Compound, Case, Functional, Remark, Result
dissociative step H₂* → 2 H* on the Ru(0001) slab precovered to 1.9 Me-amd nm⁻², "1.59 nm² cell, Me-amd: N,N'-dimethylacetamidinate", RPBE//rev-vdW-DF2, not checked against measurements, "reaction energy E_rxn, non-interacting separate adsorbates -1.08 eV"
amorphous SiO2 with 4.1 OH per nm², "etch step (*O)3Si(OH) + HCl(g) + H2O(g) → (*O)3SiCl + H2O(g) + H2O(g) (HCl replacing OH, with H2O as the proton's relay), at a site where one Si atom starts bonded to O at 1.59, O at 1.61, O at 1.64, O at 1.65 Å, 1.45 nm² cell", transition-state theory on rev-vdW-DF2//r2SCAN+rVV10, "r2SCAN+rVV10 missed its lab check on barriers; a higher saddle may lie on the way; one patch of a glass that a learned potential made; one site of one small amorphous model; the products lie above the transition state; the saddle covers only a later part of the step; the surface is metastable, as it has a lower form", log10 of the rate constant (s⁻¹) from the adsorbed state at 25 °C -8.3; log10 of the rate constant (s⁻¹) from the adsorbed state at 250 °C 0.5; log10 of the rate constant (s⁻¹) from the adsorbed state at 600 °C 5.1